DFT results

compound; system; theory; result
gaseous AlEt3(PMe3); -; PBE0-D3(BJ); "Al-C internuclear separation (center-ligand) 1.992 angstrom; Al-P internuclear separation (center-ligand) 2.495 angstrom; intrinsic atomic orbital (IAO) charge of the central Al atom 0.84 e; Bader charge of the central Al atom 2.29 e"
gaseous AlMe2(NHtBu); -; PBE0-D3(BJ); "Al-C internuclear separation (center-ligand) 1.956 angstrom; Al-N internuclear separation (center-ligand) 1.779 angstrom; intrinsic atomic orbital (IAO) charge of the central Al atom 1.13 e; Bader charge of the central Al atom 2.33 e"
transition state for gas-phase ligand exchange between AlH(CH3)2 and Si2H6 to give AlH2(CH3) and CH3SiH2SiH3; singlet pathway; ωB97X-D3(BJ); "length of the breaking Al–C bond 2.09 angstrom; Mayer bond order of the breaking Al–C bond 0.61; length of the breaking Si–H bond 1.70 angstrom; Mayer bond order of the breaking Si–H bond 0.43; forming Al–H bond length 1.66 angstrom; MBO of the forming Al–H bond 0.47"
intermediate of the gas-phase ligand exchange Pt(MeCp)(CH3)3 + AlH3 → PtH(MeCp)(CH3)2 + AlH2(CH3); S = 0, new bonds formed and old bonds not yet broken; ωB97X-D3(BJ); "separation of the aluminum and carbon atoms between which the reaction forms a bond 2.19 angstrom; Al-C Mayer bond order (bond formed by the reaction) 0.52"